First-principles data

Ti2Cu3Si (P63/mmc) / DFT-LDA / computed E_g 0.00 eV